First-principles data

Formula & Space group & Functional & Result \\
\hline
In6PSb5 & Pmmm & PBEsol & lattice constant a 3.543 Å; lattice constant b 7.671 Å; lattice constant c 11.03 Å; density 7.362 g/cm³; mean distance to the nearest neighbour 3.108 Å \\
Cs3SO4Cl & P-43m & MGGAC & electron effective mass 0.54 m_e \\